{"compound": "gaseous CoCp(CO)(py)⁺", "system": "doublet, cation of: carbonyl(cyclopentadienyl)(pyridine)cobalt", "method": "ωB97X-D3(BJ)", "Hirshfeld charge on the Co atom [e]": 0.18, "Hirshfeld charge on the cyclopentadienyl ligand [e]": 0.27, "Hirshfeld charge on the carbonyl ligand [e]": 0.14, "Hirshfeld charge on the pyridine ligand [e]": 0.41, "Hirshfeld spin population on the Co atom": 0.96, "Hirshfeld spin population on the cyclopentadienyl ligand": 0.02}